Simulation summary

1. Zr(NEtMe)4 adsorbed on bare GaAs(110), molecular adsorption, coverage 0.55 nm⁻²: r²SCAN+rVV10 shortest Zr_ads–As_surf bond distance 2.89 Å, shortest N_ads–Ga_surf bond distance 2.06 Å, largest adsorption-induced change in Zr-N bond length 0.180 Å, largest adsorption-induced change in C-N bond length 0.038 Å, largest adsorption-induced change in C-H bond length -0.012 Å